{"formula": "Mo₃V", "sg": "Fm-3m", "xc": "r²SCAN", "mass per unit volume [g/cm³]": 9.38, "decomposition energy (negative if stable) [meV atom⁻¹]": 3, "cohesive energy [eV atom⁻¹]": 5.49, "DOS at the Fermi level [per eV per atom]": 0.50}
{"formula": "SnHf₂", "sg": "Pnma", "xc": "r2SCAN+rVV10", "width of the hyperbolic energy window [eV]": 0.00, "chroma C*": 3, "CIELAB lightness": 77, "CIELAB a*": 0.00, "b* color value (+ yellow, − blue)": 3, "smallest principal plasma frequency ħω_p [eV]": 2.01}
{"formula": "In₈AuCa₂", "sg": "P4/mmm", "xc": "r²SCAN", "mass per unit volume [g/cm³]": 7.17, "decomposition energy (negative if stable) [meV atom⁻¹]": 35, "cohesive energy [eV atom⁻¹]": 2.81, "DOS at the Fermi level [per eV per atom]": 0.41}
{"formula": "BiYSe₃", "sg": "R3m", "xc": "r2SCAN+rVV10", "mass per unit volume [g/cm³]": 6.22, "decomposition energy (negative if stable) [meV atom⁻¹]": 36, "cohesive energy [eV atom⁻¹]": 4.28}